Simulation summary

vapor-phase SiH2 insertion into a bond of SiF4 producing SiH2FSiF3; CCSD(T)//ωB97X-D3(BJ); ΔH of reaction at 298 K -176.0 kJ mol⁻¹
gas-phase reaction SiH3(NMe2) → SiH4 + MeN=CH2; PBE0-D3(BJ) (remark: not checked against measurements); enthalpy change of the reaction at 298 K 144.8 kJ mol⁻¹; ΔS(298 K, 1 bar) for the reaction 138 J/(mol K)